DFT results

Compound & Case & Theory & Remark & Electron barrier (interface that the polarization points away from) [eV] & Electron barrier (interface that the polarization points toward) [eV] & Hole barrier (interface that the polarization points away from) [eV] & Hole barrier (interface that the polarization points toward) [eV] \\
\hline
MFM capacitor at 0 V (ferroelectric: tetragonal P4mm BaTiO3 (001), both electrodes: V (001)) & 16 cation planes thick, ending in TiO2 below and BaO above, bcc V strained to fit the film, abrupt single-domain model, polarized away from the top interface & PBEsol on r2SCAN+rVV10 geometries & the same calculation in HSE06 missed its lab check; the electrode is strained by up to 5.9%; carriers spilled into the film in r2SCAN+rVV10, so barriers and fields reflect a pinned band edge, not the interface & -0.41 & -0.06 & 2.24 & 1.89 \\
short-circuited metal-ferroelectric-metal capacitor of P4mm BaTiO3(001) with RuO2-terminated SrRuO3(001) as the metal & 17 cation planes thick, ending in BaO, at -1% biaxial strain, cubic perovskite SrRuO3 strained to fit the film, abrupt single-domain model & PBEsol with a finer k-mesh on r2SCAN+rVV10 geometries & the same calculation in HSE06 missed its lab check; sensitive to spin; a band edge is near the Fermi level in r2SCAN+rVV10, so carriers may spill into the film & 0.88 & 0.01 & 0.95 & 1.82 \\